Simulation summary

| crystal | system | theory | remark | Gibbs energy barrier at 80 °C (largest rise from the reactants or any minimum reached first) [kJ/mol] | log10 of the Eyring rate per bond in s⁻¹ (80 °C, 1 mol/L of etchant) |
|---|---|---|---|---|---|
| SiH3-SnH3 + CH3C(O)OOH reaction in water (Si-Sn bond oxidation, cluster model of SiGeSn) | one-step oxidation, [etchant] = 1 M, 3 extra explicit H2O | ωB97M-V/SMD//B3LYP-D4 | this method missed its lab check; the change with temperature is unreliable | 117.2 | -4.5 |